Ruddlesden-Popper SnBa2O4 (001) surface in I4/mmm, no. 139, O-terminated, with Ba beneath by r2SCAN meta-GGA → outward relaxation of surface O atoms relative to the slab center -0.02 Å
γ-MnP4 (010) surface, terminated by 2 P, with P beneath by r2SCAN meta-GGA → outward relaxation of surface P atoms relative to the slab center 0.06 Å
Au2Sc (101) surface in I4/mmm, no. 139, Au-terminated, with Sc beneath by r2SCAN meta-GGA → outward relaxation of surface Au atoms relative to the slab center -0.07 Å
C14H18O12S2Zn (021) surface in P-1, no. 2, terminated by H (out of C2HO3), with H (out of 3 H), O, 3 H, 2 H (out of 3 H), C2O3 (out of C2HO3) and C2HO beneath by r²SCAN+rVV10 → outward relaxation of surface H atoms relative to the slab center -0.36 Å
Mn (100) surface in I-43m, no. 217, terminated by 2 Mn, with 2 Mn and 4 Mn beneath by r2SCAN meta-GGA → outward relaxation of surface Mn atoms relative to the slab center 0.19 Å
Ag2BaO2 (001) surface in I4_1/amd, no. 141, terminated by a half layer of Ag, with O beneath by r2SCAN meta-GGA → outward relaxation of surface Ag atoms relative to the slab center -1.11 Å
AlH2P3O10·2H2O in P2/c, (100) surface, ending in H over H and 2 O by r²SCAN+rVV10 → outward relaxation of surface H atoms relative to the slab center -0.36 Å
C12H12BIN8Pb in P-1, (011) surface, ending in I (out of CNH3I) over H, Pb, C (out of C2H), N, half a plane of H, CH (out of C2H), NH, C, C2N, CNH3 (out of CNH3I) and CH by r²SCAN+rVV10 → outward relaxation of surface I atoms relative to the slab center -0.44 Å
CuLuSrSe3 (011) surface in Cmcm, no. 63, Cu-terminated, with Se beneath by r2SCAN meta-GGA → outward relaxation of surface Cu atoms relative to the slab center -0.37 Å
olivine-type Ca2SiSe4 (100) surface, Ca-terminated, with 2 Se beneath by r²SCAN+rVV10 → outward relaxation of surface Ca atoms relative to the slab center -0.54 Å
GaK3Te3 (011) surface in P2_1/c, no. 14, Te-terminated, with K and Ga beneath by r²SCAN+rVV10 → outward relaxation of surface Te atoms relative to the slab center 0.12 Å
vacancy-ordered double perovskite SnCs2Cl6 (331) surface in Fm-3m, no. 225, terminated by 2 Cl, with CsCl beneath by r²SCAN+rVV10 → outward relaxation of surface Cl atoms relative to the slab center -0.03 Å
ThSi2-type YSi2 (105) surface, Si-terminated, with Y, Si and Si beneath by r2SCAN meta-GGA → outward relaxation of surface Si atoms relative to the slab center 0.03 Å
CuFeSb (101) surface in P4/nmm, no. 129, Cu-terminated, with Fe beneath by r2SCAN meta-GGA → outward relaxation of surface Cu atoms relative to the slab center -0.40 Å
RhY3Si2 (100) surface in Pnma, no. 62, Si-terminated, with Y beneath by r2SCAN meta-GGA → outward relaxation of surface Si atoms relative to the slab center -0.20 Å
Y2NS (10-11) surface in R-3m, no. 166, terminated by a half layer of N, with Y beneath by r2SCAN meta-GGA → outward relaxation of surface N atoms relative to the slab center -0.51 Å
Hg5O4Cl2 (130) surface in Ibam, no. 72, terminated by Cl (out of Hg2Cl), with Cl, HgO2, 2 O, Hg, 2 Hg (out of Hg2Cl) and 2 Hg beneath by r2SCAN meta-GGA → outward relaxation of surface Cl atoms relative to the slab center 0.15 Å
Mg2Y4C (110) surface in Cmmm, no. 65, terminated by a half layer of Y, with Mg beneath by r2SCAN meta-GGA → outward relaxation of surface Y atoms relative to the slab center -0.22 Å
brannerite-type V2MgO6 (20-1) surface, O-terminated, with V beneath by r2SCAN meta-GGA → outward relaxation of surface O atoms relative to the slab center 0.00 Å
Tl6TeO6 (11-20) surface in R-3, no. 148, Tl-terminated, with O beneath by r2SCAN meta-GGA → outward relaxation of surface Tl atoms relative to the slab center 0.74 Å
Sc4Pd3Cu in P4/mmm, (110) surface, ending in Sc4Pd3Cu over Sc4Pd3Cu by r2SCAN meta-GGA → outward relaxation of surface Sc atoms relative to the slab center 0.01 Å, outward relaxation of surface Pd atoms relative to the slab center -0.22 Å, outward relaxation of surface Cu atoms relative to the slab center -0.27 Å
Sc4SeS5 (001) surface in C2/m, no. 12, terminated by a half layer of S, with S and Sc beneath by r2SCAN meta-GGA → outward relaxation of surface S atoms relative to the slab center -0.18 Å
VMnBiO5 (010) surface in P-1, no. 2, O-terminated, with V beneath by r²SCAN+U → outward relaxation of surface O atoms relative to the slab center -0.24 Å
RhLaSi2 (001) surface in Cmcm, no. 63, RhLaSi2-terminated, with RhLaSi2 beneath by r2SCAN meta-GGA → outward relaxation of surface La atoms relative to the slab center -0.04 Å, outward relaxation of surface Rh atoms relative to the slab center 0.01 Å